crystal; symmetry; case; functional; computed electronic band gap [eV]; observed
La3YO; Pm-3m; on the lattice of La3InO; r²SCAN+SOC; 0.00; -
3R-NbS2; R3m; +1% biaxial strain in the (0001) plane; r²SCAN+D3(BJ); 0.00; unstrained NbS2 (2H, P63/mmc): band gap = 0 eV (a metal, no gap)